{"formula": "hydroxylated α-Al2O3(1-102), with 4.1 terminal OH and 4.1 bridging OH per nm²", "case": "C atom (in CH3; bonded to 3 H, and to Al of the surface) of reacted AlMe3 (split into C2H6Al (on Al and O) and CH3 (on Al)), coverage 0.82 per nm²", "xc": "r2SCAN ΔSCF on r2SCAN+rVV10 geometries", "remark": "not checked against measurements; other products may be lower", "C 1s binding energy shift relative to C bonded to 3 H and Al in gas-phase trimethylaluminum [eV]": -1.94, "C 1s BE shift (initial-state only, vs. C bound to 3 H and Al in Me3Al gas) [eV]": -0.80, "final-state (screening) contribution to the C 1s core-level shift relative to C bonded to 3 H and Al in gaseous AlMe3 [eV]": -1.14}
{"formula": "Si(100)-(2×1), with one F on each dimer atom", "case": "C atom (bonded to 3 H and N; C-N 1.45 Å; one of 6 alike) of intact adsorbed Sn(NMe2)4, coverage 0.85 per nm²", "xc": "HSE06 ΔSCF on r2SCAN+rVV10 geometries", "remark": "not checked against measurements; at best metastable, as a reacted form is lower", "C 1s binding energy shift with respect to C bound to 3 H and one N in gas-phase TDMASn [eV]": 0.93}
{"formula": "SiO2 (amorphous, 4.1 surface F per nm²)", "case": "C atom (bonded to 3 H and C; one of 2 alike) of intact adsorbed Hf(MeCp)2Me(OMe), coverage 0.69 per nm²", "xc": "HSE06 ΔSCF on r2SCAN+rVV10 geometries", "remark": "not checked against measurements; one small patch, and a learned potential made the glass; the surface is metastable, as it has a lower form; partly dissociated, with a bond stretched by over 18%", "core-level C 1s binding-energy shift (relative to C bonded to 3 H and C in gaseous Hf(MeCp)2Me(OMe)) [eV]": 0.25}
{"formula": "Mo(110) surface with a 1/2 ML (2×1) oxygen overlayer in threefold sites", "case": "C atom (in C4H10O3P; bonded to 2 H, C and P) of reacted BuPO3H2 (split into C4H10O3P (on Mo) and H (on O)), coverage 0.55 per nm²", "xc": "PBEsol ΔSCF on r2SCAN+rVV10 geometries", "remark": "not checked against measurements; other products may be lower", "core-level C 1s binding-energy shift (relative to C bonded to 2 H, C and P in gaseous BuPO3H2, after adding the adsorbate-free surface's work function) [eV]": -0.45}
{"formula": "Ru(0001) with one fcc-bound H atom per top-layer Ru atom", "case": "C atom (in a molecule with no bond to the surface; bonded to N and 2 C) of intact adsorbed aniline, coverage 0.99 per nm²", "xc": "RPBE ΔSCF on r2SCAN+rVV10 geometries", "remark": "not checked against measurements; a charge-transfer final state, so the main line may lie higher", "core-level C 1s binding-energy shift (relative to C bonded to N and 2 C in gaseous aniline, after adding the adsorbate-free surface's work function) [eV]": -1.14}
{"formula": "SiO2 (nitrided) on SiC (4H polytype, polar planes)", "case": "C atom (bonded to 3 Si at 1.79 to 1.83 Å; 0.0 Å from the defect's centre; 0.9 Å into the 4H-SiC from the interface at the C face (000-1) of 4H-SiC) at a C dangling bond (backed by three Si) (charge -1; 0.9 Å into the 4H-SiC from the interface at the C face (000-1) of 4H-SiC) in a stack", "xc": "HSE06 ΔSCF", "remark": "atoms' shifts narrowly missed their lab check; one small model of the interface", "C 1s core-level shift (CLS) referenced to the same atom in the defect-free cell [eV]": -2.31}
{"formula": "hydroxylated monoclinic ZrO2(-111) surface (4.5 bridging OH/nm²)", "case": "C atom (in C7H10NZr; bonded to H, 2 C and Zr; one of 5 alike) of the adsorbed product of the step O-Zr(C5H5)(NMe2)2* → O-Zr(C5H5)(NMeCH2)* + HNMe2 (earlier: ZrCp(NMe2)3 binds at O-H and loses NMe2 as HNMe2), coverage 0.75 per nm²", "xc": "PBEsol ΔSCF on r2SCAN+rVV10 geometries", "remark": "not checked against measurements; the product may have lower forms", "core-level shift of C 1s relative to C bonded to H, 2 C and Zr in gaseous ZrCp(NMe2)3 [eV]": -0.57}
{"formula": "(111) surface of iridium with 25% of its fcc hollows occupied by oxygen in a 2×2 superstructure", "case": "C atom (bonded to H and C, and to O of the surface) of intact adsorbed C2H2, coverage 0.98 per nm²", "xc": "r2SCAN ΔSCF on r2SCAN+rVV10 geometries", "remark": "not checked against measurements; a bond of the surface opens", "C 1s CLS (ref. C bonded to H and C in gaseous C2H2, work function of the adsorbate-free surface added) [eV]": -0.57, "initial-state part of the C 1s shift (relative to C bonded to H and C in gaseous C2H2, after adding the adsorbate-free surface's work function) [eV]": 3.65, "final-state (screening) part of the C 1s shift (relative to C bonded to H and C in gaseous C2H2, after adding the adsorbate-free surface's work function) [eV]": -4.22}